Computed values

We ran PBE0-D4//rev-vdW-DF2 on solid Zr(C6H7N2)2(NMe2)2 (C6H7N2 has SMILES CN=c1cccc[n-]1) (molecular crystal, space group Fdd2, 2 formula units per primitive cell, hypothetical packing copied from the Ti analogue) (remark: the same calculation in rev-vdW-DF2 missed its lab check on differences between like compounds) and found that its E_sub (no ZPE or thermal corrections) is 113.7 kJ mol⁻¹, its heat of sublimation at 298 K (approximated as static energy − 2RT) is 108.8 kJ mol⁻¹ and its D4 London dispersion contribution to the sublimation energy (no vibrations) is 134.4 kJ mol⁻¹.
We ran HSE06 on interstitial O in monoclinic HfO2 [P21/c] (charge -1, spin 1/2, about C1 symmetry, nucleus: O with 3 Hf at 2.05 to 2.10 Å, 4.44 Å from the atom with the most spin) (remark: this charge is never the stable one) and found that its net p-electron spin within the atom's projector augmented-wave sphere is 0.014 electrons.